Calculated properties

compound & system & functional & remark & minimum interatomic separation R_min in a collision at 1 eV [Å] & minimum interatomic separation R_min in a collision at 3 eV [Å] & minimum interatomic separation R_min in a collision at 10 eV [Å] & minimum interatomic separation R_min in a collision at 30 eV [Å] & minimum interatomic separation R_min in a collision at 100 eV [Å] \\
\hline
isolated system of one neutral oxygen atom and one neutral osmium atom & b = 0 trajectory on the lowest electronic state found, as a function of relative translational energy & scalar-relativistic ωB97M-V & not checked against measurements; lacks spin-orbit coupling, which matters here & 1.305 & 1.270 & 1.185 & 1.054 & 0.864 \\
an isolated pair of neutral Ar and Os atoms & lowest electronic state found, head-on collision, by centre-of-mass energy & scalar-relativistic PBE0 & not checked against measurements; lacks spin-orbit coupling, which matters here & 2.280 & 1.934 & 1.622 & 1.354 & 1.074 \\
isolated system of one neutral carbon atom and one neutral iridium atom & b = 0 trajectory on the lowest electronic state found, as a function of relative translational energy & scalar-relativistic Hartree-Fock & not checked against measurements; lacks spin-orbit coupling, which matters here & 1.343 & 1.304 & 1.190 & 1.038 & 0.839 \\